Calculated properties

Tl2Zn4NbTa [P4/mmm, tetragonal] ((1+1) SL) was studied in SevenNet-l3i5 (machine-learned potential), where its heat of formation equals 0.17 eV atom⁻¹.

MnRh [Pm-3m] was studied in LDA (remark: doubtful: it includes the strain energy of another functional's geometry), where its heat of formation equals 0.11 eV atom⁻¹.

Within PBEsol, L12 Rh3V is found to have a heat of formation of -0.40 eV atom⁻¹.

In3AsSb2 [F222] was studied in SOGGA (remark: doubtful: it includes the strain energy of another functional's geometry), where its heat of formation equals 0.01 eV atom⁻¹.

SnGeSe4 [I-4, tetragonal] ((3+3) SL) was studied in PBEsol, where its heat of formation equals -0.24 eV atom⁻¹.

PbGe5 [P21/m] was studied in r²SCAN-L (remark: doubtful: it includes the strain energy of another functional's geometry), where its heat of formation equals 0.13 eV atom⁻¹.

Ni4Nb3Ta [I4mm, tetragonal] was studied in r²SCAN, where its heat of formation equals -0.16 eV atom⁻¹.

Within r²SCAN, Ni3Cu [C2/m] (remark: doubtful: it includes the strain energy of another functional's geometry) is found to have a heat of formation of 0.04 eV atom⁻¹.

Within PBEsol, FeRuNi2Au4 [P4mm] (2 + 2 superlattice) is found to have a heat of formation of 0.13 eV atom⁻¹.

Within r²SCAN+D3(BJ), ZrTiSe2H2Br2 [R3m] (1 + 1 superlattice) is found to have a heat of formation of -1.24 eV atom⁻¹.

Ti3Ge [Cmcm, orthorhombic] was studied in OFR2 (remark: doubtful: it includes the strain energy of another functional's geometry), where its heat of formation equals -0.43 eV atom⁻¹.

CsGeClBr2 [P4mm, tetragonal] was studied in TM (remark: doubtful: it includes the strain energy of another functional's geometry), where its heat of formation equals -1.36 eV atom⁻¹.